PBEsol predicts that the Ru2 Ta1 Ti1 (110) surface (space group P4/mmm, tetragonal) (4.3 Å film) has an electron work function of 4.4 eV.
PBE gives the Hf4 Si1 Zn1 (100) surface (space group I422, tetragonal) (9.9 Å film) an electron work function of 3.1 eV.
PBE predicts that the La1 Pt2 Si2 (100) surface (space group P4/nmm, tetragonal) (4.3 Å film) has an electron work function of 3.9 eV.
PBE predicts that a neutral missing Zr atom in a sheet of Te5 Zr1 (36-atom cell) has an electron work function of 4.9 eV.
PBE predicts that the ordered RuP₀.₅Sb₀.₅ (100) surface (space group Pmn2₁, orthorhombic) (9.4 Å film) has an electron work function of 4.7 eV.
PBEsol predicts that the (110) surface of TaNb3 (space group Fm-3m) (9.3 Å film) has an electron work function of 4.7 eV.
In experiments on ZrN (Fm-3m), the work function is 3.9 eV. PBEsol predicts that the (001) surface of rock-salt ZrN (space group Fm-3m) (18.2 Å film) has an electron work function of 2.3 eV.
PBE gives a thin film exposing the (0001) face of Te (about 8 Å thick) an electron work function of 4.9 eV.